Simulation summary

We ran r2SCAN+rVV10 on a single Pd atom adsorbed on W(100) (remark: the slab's magnetism may be an artefact) and found that its distance to the nearest W atom (at its lowest site) is 2.62 Å, its height above the clean surface's outermost atom (at its lowest site) is 1.51 Å, its Bader charge (at its lowest site) is -0.68 e and its magnitude of its Hirshfeld spin moment (at its lowest site) is 0.00 μB.